gaseous In(acac), name: (acetylacetonato)indium; G0W0@ωB97X-D3(BJ)//ωB97X-D3(BJ) (remark: not checked against measurements); binding energy of occupied level 20 counted down from the HOMO, degenerate levels counted once 31.2 eV